First-principles data

a Ge dangling bond (backed by two Ge and one Si) near the interface of SiO2 on relaxed Si0.25Ge0.75(001), 0.5 Å into the Si0.25Ge0.75 from interface 2 by HSE06 (remark: one site in one model; this method failed its lab check on Si and SiC) -> vertical level above valence band of Si0.25Ge0.75 (charge 0 to -1) 0.56 eV, relaxation energy after the vertical transition (charge 0 to -1) 0.55 eV, mass-weighted displacement ΔQ between the charge states (0/-1) 4.7 amu^½ Å